## CrFe4Rh (F-43m), neutral Fe-on-Rh antisite, 24-atom cell
PBEsol+DMFT results
largest long-lived d-shell local moment in the paramagnetic state: 2.222 μB
largest instantaneous d-shell moment m_inst: 2.630 μB

## V6AlGe (Pm-3, cubic), point defect Ge_Al (q = 0), 32-atom cell
PBEsol+DMFT results
largest long-lived d-shell local moment in the paramagnetic state: 0.386 μB
largest instantaneous d-shell moment m_inst: 1.914 μB

## L21 TaCo2Al, point defect Na_Ta, 1 in 8
PBEsol+DMFT results
largest long-lived d-shell local moment in the paramagnetic state: 0.500 μB
largest instantaneous d-shell moment m_inst: 1.461 μB

## FeMnAl2 (P4/mmm, tetragonal), point defect Pt_Fe, 1 in 8
PBEsol+DMFT results
remark: doubtful: the result may owe much to the strain of another method's geometry
largest long-lived d-shell local moment in the paramagnetic state: 2.898 μB
largest instantaneous d-shell moment m_inst: 3.188 μB